r2SCAN+U gives tetragonal Cu2ThO4 (space group I4_1/a, tetragonal) a V/N of 11.9 Å³ per atom.
DFT-r2SCAN gives a (01-11)-oriented surface of wurtsalt ZnZrN2 (space group P3m1, trigonal) (remark: may be polar) a surface formation energy of 1.62 J/m².
r2SCAN+U, without spin-orbit coupling, averaged at 300 K, over all directions gives triclinic Mg4CoV3P16O48 (space group P-1, triclinic) a mean hole effective mass mh* of 12.08 mₑ.
r2SCAN+rVV10 predicts that a (023)-oriented surface of orthorhombic Cr3O5 (space group Cmcm, orthorhombic) has a work function Φ of 4.89 eV.
DFT-HSE06 gives orthorhombic Zr2ON2 (space group Ibca, orthorhombic) a V/N of 12.9 Å³ per atom.
HSE06+D3 predicts that chalcopyrite-type zinc tin antimonide has a total magnetic moment per atom of 0.00 μB per atom.
an estimate of Ce³⁺'s light (r2SCAN+U ΔSCF and a learned potential's force constants, scaled to measurement) gives monoclinic Na2Ba3Ca5B6N12 (space group P2/m, monoclinic) an estimated Ce³⁺ 5d→4f emission energy of 2.07 eV.
DFT-r2SCAN gives hexagonal PrNi5 (space group P6/mmm, hexagonal) an enthalpy of formation of -0.22 eV atom⁻¹. When it is measured, the formation enthalpy is -160.6 kJ/mol (CaCu5 type).
DFT-r2SCAN predicts that a neutral Zr vacancy in Zr7WB16 (space group P6/mmm) has a vacancy formation energy of the least electronegative element of 3.85 eV and a vacancy-induced Δμ_tot of 0.00 μB.
DFT-PBEsol predicts that tetragonal Ti2Ga5Ge (space group P-4m2, tetragonal) has a volumetric mass density of 7.06 g cm⁻³, an energy above the convex hull of competing phases of 6 meV per atom and a density of states at the Fermi energy of 0.24 per eV per atom.
DFT-r2SCAN predicts that cubic Sc12Co6Bi (space group Im-3, cubic) has a V/N of 19.2 Å³ per atom.
r2SCANh predicts that monoclinic Be11RhSe12 (space group C2, monoclinic) has an enthalpy of formation of -0.58 eV atom⁻¹.
the study of doping limits (r2SCAN+rVV10, against HSE06's band edges) predicts that rhombohedral CsNdS2 (space group R-3m, rhombohedral) has a p-type Fermi-level pinning energy above the valence-band maximum of 0.03 eV, an n-type Fermi-level limit below EC of -0.92 eV and a max(n-type doping limit below CBM, p-type doping limit above VBM) of 0.03 eV.
DFT-r2SCAN predicts that the (112) surface of orthorhombic Mn2B (space group Fddd) has a work function Φ of 4.18 eV.
r2SCANh predicts that Ge (germanium) has an enthalpy of formation of 0.00 eV atom⁻¹.
the study of doping limits (r2SCAN, against HSE06's band edges) predicts that rhombohedral LuAg4Sc3S8 (space group R3m, rhombohedral) has an n-type Fermi-level limit below EC of 1.05 eV, a p-type Fermi-level pinning energy above the valence-band maximum of 0.67 eV and a doping limit (lesser of n-type and p-type) of 0.67 eV.